{"formula": "trigonal ZrPd2O6", "sg": "P-31m", "xc": "mBJ", "electron band mass [m_0]": 0.88}
{"formula": "monoclinic AlGa2PO7", "sg": "Cm", "xc": "PBEsol", "electron band mass [m_0]": 0.38}
{"formula": "tetragonal HfZrN2O", "sg": "I4mm", "xc": "WC", "remark": "doubtful", "electron band mass [m_0]": 0.31}
{"formula": "monoclinic ordered SrZr0.5Ti0.5O3", "sg": "Pm", "xc": "PBEsol", "electron band mass [m_0]": 1.04}
{"formula": "monoclinic BaSe3", "sg": "Pc", "xc": "rev-vdW-DF2", "electron band mass [m_0]": 0.17}
{"formula": "tetragonal KGaSe2", "sg": "I-42d", "xc": "LDA", "electron band mass [m_0]": 0.25}
{"formula": "rhombohedral CaAgSeCl", "sg": "R-3m", "xc": "r²SCAN-L", "electron band mass [m_0]": 0.39}
{"formula": "rhombohedral ordered In0.125Ga0.625Al0.25As", "sg": "R3m", "xc": "r²SCAN", "electron band mass [m_0]": 0.06}
{"formula": "Na2LiH3I2ClBr3", "sg": "P1", "xc": "PBEsol+D3", "electron band mass [m_0]": 0.36}
{"formula": "monoclinic ordered Hg0.25Zn0.5Cd0.25Te", "sg": "Pm", "xc": "GLLB-SC", "electron band mass [m_0]": 0.06}
{"formula": "Cs2Na2HgAs2", "sg": "R-3m", "xc": "LDA", "electron band mass [m_0]": 0.27}
{"formula": "Mg4SnSiO8", "sg": "F-43m", "xc": "LDA", "electron band mass [m_0]": 0.34}
{"formula": "YTi2TaO8", "sg": "I-4m2", "xc": "PBEsol", "electron band mass [m_0]": 1.04}
{"formula": "trigonal Rb2PbCl6", "sg": "P-3m1", "xc": "HISS+SOC", "electron band mass [m_0]": 0.64}
{"formula": "rhombohedral ordered In0.4Ga0.2Al0.4N", "sg": "R3m", "xc": "PBEsol", "electron band mass [m_0]": 0.13}
{"formula": "orthorhombic ordered Ga0.2Al0.8N", "sg": "Immm", "xc": "SCAN+rVV10", "electron band mass [m_0]": 0.55}
{"formula": "FrRbLuInI6", "sg": "F-43m", "xc": "HLE16", "electron band mass [m_0]": 0.54}
{"formula": "monoclinic AgHg2ScSe3S", "sg": "Cm", "xc": "MS0", "electron band mass [m_0]": 0.22}
{"formula": "rhombohedral CsRbS", "sg": "R-3m", "xc": "mBEEF", "electron band mass [m_0]": 0.39}
{"formula": "monoclinic Pb3S2Br2", "sg": "C2/m", "xc": "PBEsol", "electron band mass [m_0]": 0.30}
{"formula": "cubic RbCsHgTe", "sg": "F-43m", "xc": "AM05", "remark": "doubtful", "electron band mass [m_0]": 0.32}
{"formula": "trigonal SrMg2PAs", "sg": "P3m1", "xc": "r²SCAN", "electron band mass [m_0]": 0.39}
{"formula": "Au2HgGeS2Se2", "sg": "C2", "xc": "HSE06", "electron band mass [m_0]": 0.47}
{"formula": "orthorhombic ordered Ba0.5Sr0.5IBr", "sg": "Pmn21", "xc": "mTASK", "electron band mass [m_0]": 0.58}